{"formula": "SiO2 (amorphous, surface OH: 4.1 nm⁻²)", "case": "band of the bend of OH bonded to Si (the lower in wavenumber of 2 such; 2 modes per cell) at the reacting site after the step O-H* + SiMe3(OEt) → O-SiMe2(OEt)* + CH4, cell area 1.5 nm²", "xc": "r2SCAN+rVV10", "remark": "not checked against measurements; one small patch, and a learned potential made the glass; the product may have lower forms", "per-cell infrared absorption intensity for light polarized normal to the surface [km/mol]": 7.1}